Simulation summary

TaIrZn2 (F-43m), (110) surface, 10.9 Å film; rVV10 (remark: doubtful: it includes the strain energy of another functional's geometry); surface energy per unit area: 1.8 J/m²
tetragonal CaIr2Si (I41/amd); DFT-r2SCAN; unit-cell parameter a: 4.157 Å; c: 33.40 Å
monoclinic Al5As8Ga3 (Pm), neutral V_As (site 3 of 8), 32-atom cell; DFT-HSE06 (remark: doubtful); total magnetic moment per cell: 0.500 μB; largest on-site spin moment: 0.072 μB
hexagonal Fe3RuY2 (P63/mmc); PET-OMat-S (machine-learned potential) (remark: without LO-TO splitting); ω_max(Γ): 234 cm⁻¹
monoclinic As5In8Sb3 (Pm), Ti_In (site 8 of 8), 1 in 16; DFT (LDA) (remark: doubtful: the moment doesn't fit the electron count, so bands are partly filled on this k-mesh); total magnetic moment per cell: 0.778 μB; largest on-site spin moment: 0.814 μB
orthorhombic Mo15Sr (Cmmm), middle pair; DFT-r2SCAN; D(E) averaged from about 0.4 eV below to about 0.4 eV above EF: 0.643 states/eV per atom
monoclinic BiO2S4Sb3 (Cm); SevenNet-0 (machine-learned potential); cell volume per atom: 24 Å3/atom
tetragonal Al6CuTi (P4/mmm), W_Ti, 1 in 4; DFT-PBEsol; D(E) averaged from about 0.4 eV below to about 0.4 eV above EF: 0.519 states/eV per atom